DFT results

r²SCAN+rVV10 predicts that a single Pt adatom on Au(111) under 1.5% of biaxial tension has a distance to the nearest Au atom (at its lowest site) of 2.58 Å, a height above the clean surface's outermost atom (at its lowest site) of 1.73 Å, a Bader charge (at its lowest site) of -0.15 e, a magnitude of its Hirshfeld spin moment (at its lowest site) of 0.00 μB and an energy in the hcp hollow less that in the fcc hollow of 0.147 eV.